DFT results

compound & symmetry & system & experimental value & method & remark & result \\
\hline
K2NiF4-type calcium orthogermanate & - & at 15 GPa & Ca2GeO4 (K2NiF4 type, I4/mmm) at ambient pressure: a = 3.7, c = 11.88 Å (298 K, X-ray powder diffraction), density = 4.42 g/cm³ (298 K, X-ray density, X-ray powder diffraction) & DFT (PBEsol) & - & lattice parameter a 3.624 angstrom; lattice parameter c 11.40 angstrom; ρ_calc 4.809 g/cm3; average nearest-neighbor distance ⟨d_NN⟩ 1.929 angstrom; minimum distance from O to its nearest neighbors 1.812 angstrom; longest O–X distance (X = first-shell neighbor) 1.874 angstrom \\
ZrTiN2 & P4/mmm, no. 123 & at 6 GPa & - & DFT (PBEsol) & without LO-TO splitting & ω_max(Γ) 602 cm⁻¹ \\
cubic strontium fluoride & - & - & static permittivity = 6.5 (300 K, 500 Hz to 100 GHz) & DFT (PBE) & - & static k value 8 \\
Hf3Zr3TiN7 & I4mm & -2.4% biaxial strain in the (100) plane & - & PET-MAD-S 1.6 (machine-learned potential) & - & strain energy 18.56 meV per atom; mean in-plane stress (negative in compression) -11.04 GPa \\
CuAu-ordered GaAlN2 & P-4m2, no. 115 & -3% uniaxial strain along [001] & - & DFT (PBE) & - & mean strain normal to the load axis 1.065 % \\
TaWMo2As4 & Pmm2, no. 25 & - & - & r2SCAN+rVV10 & - & average DOS within approximately ±0.2 eV of the Fermi level 0.485 states/eV per atom \\
barium aluminum tantalate (Ba2AlTaO6) & P4/mmm, no. 123 & +5.4% shear strain between [100] and [001] & - & DFT (PBEsol) & doubtful & reciprocal of the direction-averaged inverse hole effective mass 1.429 mₑ \\
Hg2AsF & R3m, no. 160 & at 1 GPa & - & DFT (PBE) & - & average DOS within approximately ±0.2 eV of the Fermi level 0.229 states/eV per atom \\
spinel copper cobaltite & - & - & - & DFT-LDA & - & maximum local spin moment 0.000 μB \\
MnP-type iron arsenide & Pnma, no. 62 & +2.4% biaxial strain in the (010) plane & unstrained FeAs (MnP type, Pnma): ordered moment = 0.5 μB (for Fe, double helix magnetic order) & DFT-LDA & doubtful: the smearing may have much effect on the result & maximum local spin moment 0.999 μB \\
hafnium nitride iodide (HfNI) & - & nanosheet & - & PET-OMat-S+D3(BJ) (machine-learned potential) & - & frequency of the lowest Γ-point optical mode (negative values denote imaginary frequencies) 61.07 cm⁻¹ \\
NiAuAg6In4 & Cm, no. 8 & -1% biaxial strain in the (010) plane & - & r2SCAN meta-GGA & - & longest In–X distance (X = first-shell neighbor) 3.236 angstrom; out-of-plane strain ε_⊥ for the (010) orientation 1.054 % \\